When the F-43m CdTe host with antimony incorporated at 3.12% of the tellurium lattice positions (4.5×10²⁰ cm⁻³) (periodic array of neutral dopants, at the undoped r2SCAN+rVV10 lattice, no spin-orbit coupling) is calculated with TASK on r²SCAN geometries (remark: not checked against measurements), the E_VBM − EF of the pure host at equal hole concentration with a homogeneous compensating background charge is 0.127 eV.
When Cd-substituted GaAlAs2 (P-4m2, 6.25% of Ga atoms replaced, dopant density 6.8×10²⁰ cm⁻³) (ordered alloy, periodic array of neutral dopants, at the undoped r2SCAN lattice, no spin-orbit coupling) is calculated with LAK on r²SCAN geometries (remark: not checked against measurements), the valence band maximum minus Fermi energy for the pristine crystal with an equal number of holes in the rigid-band picture is 0.185 eV and the electronic density of states at EF from the undoped band structure, held rigid with the same number of valence band holes is 5.9e+21 per eV per cm³.